First-principles data

With r²SCAN, we obtain for TaMg<sub>2</sub>La<sub>3</sub>O<sub>9</sub> (P2<sub>1</sub>/c, #14) (temperature: 600) a share of the heat-carrying phonons' scattering that is by four-phonon collisions at 600 K by the Boltzmann equation in r2SCAN of 8.1 % and a free path beyond which half of the heat is carried at 600 K by the Boltzmann equation in r2SCAN of 16.5 nm.